Computed values

crystal & case & functional & remark & ⁷¹Ga NMR quadrupolar coupling parameter C_Q [MHz] & η$_{Q}$ \\
\hline
InGaZnO$_{4}$ quenched into the amorphous state at 270 K ps⁻¹ & Ga atom (neighbours O at 1.79, 1.89, 1.94, 2.06 and 2.11 Å; nearest metal Ga at 2.97 Å; 2.51 Å from the defect) at interstitial H (charge +1; as a hydroxyl; nearest metals Ga at 2.5 Å, Ga at 2.6 Å, Ga at 2.7 Å, In at 2.8 Å and Zn at 2.8 Å) & LAK on r2SCAN geometries & such values missed their lab check; a learned potential made the glass; the sign means little, as η is near 1 & 16.5 & 0.89 \\